Calculated properties

Ca₇AgGe₇PF₄₈ (R3) | DFT (r2SCAN) | compression modulus: 14 GPa
EuKSi (Cmcm) | r2SCAN+rVV10 | formation energy per atom: -0.33 eV atom⁻¹
Al₄Pd₃Ge (R3m) | DFT (r2SCAN) | V/N: 16.5 Å³ per atom
Ra2ZnTeO6 (Fm-3m) | DFT (r2SCAN) | formation energy per atom: -2.10 eV atom⁻¹
Zn₁₅GeS₁₆ (I-43m) | DFT (r2SCAN) | mass per unit volume: 4.06 g cm⁻³ | formation energy with respect to competing phases: 44 meV per atom | cohesive energy of the solid: 3.18 eV atom⁻¹
Y7BeIr16O48 (P31m) | DFT (r2SCAN) (remark: the magnetic order is undecided) | largest atom-resolved magnetic moment: 0.68 Bohr magnetons | saturation magnetization: 0.09 T | E(lowest non-FM order) − E(FM): -7 meV per magnetic atom
Al₃Lu₂La₃O₁₂ (Ia-3d), face: (0 0 1) | DFT (r2SCAN) | surface energy γ of the (001) face with its energetically favored termination: 1.28 J/m2
Ni₂Fe₃Mn₃Zr₄ (P-6m2) | DFT (r2SCAN) | average formation energy E_f for a vacancy set: 2.36 eV
Ta₃B₂ (301) surface (P4/mbm) | DFT (r2SCAN) | E_surf: 3.54 J/m2
ZnBa₄O (Cmcm) | DFT (r2SCAN) | mass per unit volume: 3.89 g cm⁻³ | formation energy with respect to competing phases: 53 meV per atom | cohesive energy of the solid: 3.03 eV atom⁻¹ | total DOS at the Fermi energy: 0.57 per eV per atom
CoFeSi (Pnma) | DFT (r2SCAN) | mass per unit volume: 7.17 g cm⁻³ | formation energy with respect to competing phases: 130 meV per atom | cohesive energy of the solid: 4.94 eV atom⁻¹ | total DOS at the Fermi energy: 0.63 per eV per atom
Nb₂₀GdLi₃O₃₂ (P1) | DFT (r2SCAN) | formation energy per atom: -2.52 eV atom⁻¹
CuGeO₃ (100) surface (C2/m) | r2SCAN+U | E_surf: 0.10 J/m2
AlLaF₆ (R-3) | hybrid DFT (HSE06) (remark: with a line 65% as strong at 452 cm⁻¹) | wavenumber of the strongest Raman band above 50 cm⁻¹ at the HSE06 level: 172 cm⁻¹
Na₂S·5H₂O (Cmcm) | r2SCAN+rVV10 | formation energy per atom: -1.13 eV atom⁻¹ [lab value: formation enthalpy -452.7 kcal/mol for Na2S(H2O)5 (298 K)]
C14 Be₂Mo (0001) surface | DFT (r2SCAN) | E_surf: 2.97 J/m2
Sn₂HfO₆ (110) surface (P4₂/mnm) | DFT (r2SCAN) (remark: on (110), C next to Hf, H to O) | dissociative chemisorption energy of CH₄ with fragments on neighbouring sites at the r²SCAN level: 0.00 eV
Na3BO3 (P63/m), (0001) surface | DFT (r2SCAN) | E_surf: 0.38 J/m2
GaMoGe (Pnma) | DFT (r2SCAN) | mass per unit volume: 8.24 g cm⁻³ | cohesive energy of the solid: 4.12 eV atom⁻¹ | total DOS at the Fermi energy: 0.527 per eV per atom
Nb₁₇Se₃S₄ (P4mm) | r2SCAN+rVV10 | net magnetization: 0.00 μ_B/atom
Nb₃Ag₂O₇F₃ (100) surface (P2₁) | r2SCAN+rVV10 | ionization potential (semilocal DFT): 8.24 eV | semilocal EA: 6.31 eV
Cs3Nb9Sb7 (Pmm2) | r2SCAN+rVV10 (remark: the magnetic order is undecided) | net magnetization: 0.03 μ_B/atom
PmTl₃Cl₆ (100) surface (P2₁/c) | r2SCAN+rVV10 | E_surf: 0.23 J/m2
NaNbMo2S6 (P-3) | r2SCAN+rVV10 | formation energy per atom: -1.17 eV atom⁻¹
GaCo₃Ta₂ (P6₃/mmc) | DFT (r2SCAN) | charge-current spin polarization P_j (majority spin positive): 46 % | minimum directional plasma frequency: 2.34 eV | ω_p (maximum over directions): 3.69 eV | bulk resistivity times mean free path, ρ_0λ: 16.6 10⁻¹⁶ Ω m² | resistivity times electron mean free path along the axis where the product is smallest: 10.6 10⁻¹⁶ Ω m² | ρ_0λ along the worst transport axis: 23.0 10⁻¹⁶ Ω m²
calcium ferrite-type V₂NaO₄ | DFT (r2SCAN) | formation energy per atom: -2.57 eV atom⁻¹
P₁₅S₂ (P2₁/c) | hybrid DFT (HSE06) | calculated electronic band gap: 1.36 eV
Lu2HfSnS6 (Pmc21) | r2SCAN+rVV10 | calculated electronic band gap: 0.57 eV
Ta₄GaInTe₄ (Pbam) | DFT (r2SCAN) | compression modulus: 30 GPa
Lu3GeV7WO24 (P1) | hybrid DFT (HSE06) | calculated smallest valence-to-conduction band separation at the same k-point: 2.19 eV | mass per unit volume: 6.03 g cm⁻³ | formation energy with respect to competing phases: 68 meV per atom
TiZr₃O₈ (I-42m) | DFT-PBEsol | mass per unit volume: 5.70 g cm⁻³
GaAs2O6 (P63) | hybrid DFT (HSE06) | calculated smallest valence-to-conduction band separation at the same k-point: 4.28 eV | calculated band gap in the presence of spin-orbit coupling: 4.21 eV